## Tl3YSb2S6 (#12)
r²SCAN+rVV10 results
valence-band separation E_v1 − E_v2: 0.05 eV

## Li2MgZnCl6 (#146)
r²SCAN results
valence-band hole effective mass within the ab plane: 4.1 m0
hole eff. mass (c direction): 2.1 m0

## BaAu2SnBi (P21/m)
r²SCAN+rVV10 results
ρ × λ (worst axis): 35.2 ×10⁻¹⁶ Ω m²

## CsCuCrTeSe2 (#11)
r²SCAN+rVV10 results
intraband plasma frequency: 2.12 eV
square root of the mean-square Fermi velocity: 4.00 ×10⁵ m/s
electrical resistivity times electron MFP: 49.5 ×10⁻¹⁶ Ω m²
lowest free-carrier plasma energy: 0.18 eV
plasma frequency along the direction where it is highest: 3.30 eV
figure of merit ρλ along the optimal transport axis: 21.9 ×10⁻¹⁶ Ω m²

## NiSn3(PO4)4 (#6)
r²SCAN+U results
mass per unit volume: 4.38 g/cm3

## Ba2N2S (#15)
r²SCAN+rVV10 results
elastic constant C44: 21.7 GPa
elastic constant C55: 31.2 GPa
elastic constant C66: 49.1 GPa
elastic constant C15: -4.2 GPa
elastic constant C25: -11.1 GPa
elastic constant C35: 15.2 GPa

## K2CuBr3 (#62)
r²SCAN+rVV10 shifted to the HSE06 gap results
zero-frequency electronic refractive index: 1.75
electronic dielectric constant: 3.08
index of refraction at 589 nm: 1.79
Δn(λ → ∞): 0.028
Δn(589 nm): 0.038
Abbe's number: 30

## Cs3K(NO3)2 (P-3m1)
r²SCAN shifted to the HSE06 gap results
photon energy hν at the 1 per micron onset of direct absorption: 3.02 eV
calculated optical absorption onset relative to E_g: 0.04 eV
photon energy hν at the 10 per micron onset of direct absorption: 3.05 eV
absorption coefficient at 589 nm from direct transitions: 0.00 per μm
photovoltaic efficiency limit of a 0.5 μm film from direct optical transitions: 1.5 %

## La4Bi2PTe (P2/m)
r²SCAN+rVV10 results
Te 5p partial density of states at the Fermi level per eV per Te atom: 0.046

## RbZn(SO4)Cl (#14)
r²SCAN results
electron occupation of the 3p subshell per chlorine atom: 5.7
barycentre of the filled part of the Cl 3p band referenced to the valence band edge E_v: -0.76 eV
electron occupation of the 2p subshell per oxygen atom: 5.0
barycentre of the filled part of the O 2p band referenced to the valence band edge E_v: -2.76 eV

## Lu5GaS9 (#2)
r²SCAN results
electron occupation of the 3p subshell per sulfur atom: 4.7
barycentre of the filled part of the S 3p band referenced to the valence band edge E_v: -2.03 eV

## Cu2CdI2Br2 (#3)
r²SCAN+rVV10 results
average QTAIM atomic volume of Cu: 16.2 Å^3
average QTAIM atomic volume of Cd: 21.8 Å^3
average QTAIM atomic volume of I: 41.5 Å^3
average QTAIM atomic volume of Br: 34.3 Å^3

## CaSiO3 (#74)
r²SCAN with spin–orbit coupling results
valence-band spin splitting: 0.00 meV
valence-band linear Rashba/Dresselhaus spin-splitting coefficient: 0.00 eV Å
conduction band spin-splitting energy: 0.00 meV
spin-splitting strength α in the conduction band: 0.00 eV Å

## BaCu2Ge (#59)
r²SCAN results
abs. cross section per particle volume (small sphere in water, 400–700 nm): 20 μm²/μm³
abs. cross section per particle volume (small sphere in water, 700–1350 nm): 5.1 μm²/μm³

## MnF2 (#205)
r²SCAN+U results
E_f: -2.94 eV atom⁻¹
measured: MnF2 (P42/mnm): formation enthalpy -795.5 kJ/mol (298 K)

## K2SrSn4 (#15)
r²SCAN results
potassium electric field gradient (V_zz): 2.41 ×10²¹ V/m²
(V_xx − V_yy)/V_zz at the K site: 0.64
K quadrupolar coupling magnitude: 3.52 MHz
highest pure quadrupole resonance frequency of potassium: 1.87 MHz
strontium electric field gradient (V_zz): -1.00 ×10²¹ V/m²
(V_xx − V_yy)/V_zz at the Sr site: 0.56

## SrCaAuZn (#38)
r²SCAN results
abs. cross section per particle volume (small sphere in water, 400–700 nm): 42 μm²/μm³
abs. cross section per particle volume (small sphere in water, 700–1350 nm): 5.2 μm²/μm³

## Ba2NF (#166)
r²SCAN results
elastic constant C11: 93.5 GPa
elastic constant C12: 36.2 GPa
elastic constant C13: 35.3 GPa
elastic constant C33: 72.7 GPa
elastic constant C44: 24.4 GPa
elastic constant C14: 5.1 GPa

## Sc2MgZr3 (#63)
r²SCAN results
volume: 23.6 A^3/atom

## Al2SbP (#115)
r²SCAN+rVV10 results
Sb quadrupolar coupling magnitude: 77.5 MHz
highest pure quadrupole resonance frequency of antimony: 23.2 MHz
phosphorus electric field gradient (V_zz): -1.68 ×10²¹ V/m²
(V_xx − V_yy)/V_zz at the P site: 0.00

## LaAu5Al2 (#71)
r²SCAN results
interband part of Im ε(ω) at a photon energy of 0.5 eV: 81
interband part of Im ε(ω) at a photon energy of 0.75 eV: 65
interband part of Im ε(ω) at a photon energy of 1 eV: 50
interband part of Im ε(ω) at a photon energy of 1.25 eV: 35
interband part of Im ε(ω) at a photon energy of 1.5 eV: 25
interband part of Im ε(ω) at a photon energy of 2 eV: 14

## Sr2GaSi3 (#25)
r²SCAN results
interband part of Im ε(ω) at a photon energy of 0.5 eV: 37
interband part of Im ε(ω) at a photon energy of 0.75 eV: 39
interband part of Im ε(ω) at a photon energy of 1 eV: 30
interband part of Im ε(ω) at a photon energy of 1.25 eV: 13
interband part of Im ε(ω) at a photon energy of 1.5 eV: 7.5
interband part of Im ε(ω) at a photon energy of 2 eV: 4.0

## K2MnI2Br4 (#12)
r²SCAN+U+rVV10 results
magnetic moment: 0.33 μB/atom

## La6NSe3S2 (#12)
r²SCAN+rVV10 results
450 nm reflectance: 15 %
550 nm reflectance: 10 %
633 nm reflectance: 37 %
650 nm reflectance: 44 %